Computed values

Task: estimate the r2SCAN result for ordered Rb₀.₅K₁.₅Se (P4̄m2).
Answer: lowest optical phonon frequency at Γ (imaginary shown as negative) 64.71 cm-1, isotropic average of the lattice thermal conductivity tensor at room temperature 1.656 W m⁻¹ K⁻¹, in-plane (⊥ c) lattice thermal conductivity at room temperature 1.761 W m⁻¹ K⁻¹, c-axis lattice thermal conductivity at room temperature 1.446 W m⁻¹ K⁻¹ and orientation-averaged phonon thermal conductivity at room temperature for isotopically pure material 1.665 W m⁻¹ K⁻¹

Q: What does HSE06 give for BeHgTe₃Zn (Cc)?
A: The V/N is 28.3 Å³/atom.

Task: estimate the LDA result for Cl₂ORb₄ (I4/mmm) (remark: doubtful: the gap is so narrow that the bands may be inverted).
Answer: electron effective mass 0.36 m₀

Task: estimate the r2SCAN+D3(BJ)-ATM result for lithium aluminum iodide (I4̄) (-1.5% (100) biaxial strain, out-of-plane dimension fixed).
Answer: ΔE vs. the undeformed cell 1.334 meV per atom and avg. in-plane stress (+ = tension) -0.381 GPa

Q: What does PBEsol give for Se₅Sn₇Te₂ (R3̄m) (shear strain of +2.25% between the [112̄0] and [0001] directions) (remark: without LO-TO splitting)?
A: The ω_max(Γ) is 154 cm-1.

Task: estimate the PBEsol result for AlHfIrRu (F4̄3m) (uniaxial [111] strain of -1%).
Answer: V/N 15.0 Å³/atom

Q: What does PBEsol give for HgSSeZn (Cc) (uniaxial [010] strain of +2.4%)?
A: The ΔE vs. the undeformed cell is 2.610 meV per atom and the uniaxial stress (+ tensile, − compressive) is 1.479 GPa.

Q: What does PET-OMat-S (machine-learned potential) give for CoIrW (Imm2)?
A: The E_form is -0.12 eV/atom.